Calculated properties

aluminium nitride, Sc–Ti complex ($\mathrm{Sc_{Al}}$–$\mathrm{Ti_{Al}}$), 0 charge state, S = 1/2, symmetry close to Cs
functional: PBEsol on HSE06 geometries
sum of Al atomic spin populations: 0.08 electrons
sum of N atomic spin populations: 0.13 electrons
sum of Sc atomic spin populations: 0.07 electrons
sum of Ti atomic spin populations: 0.71 electrons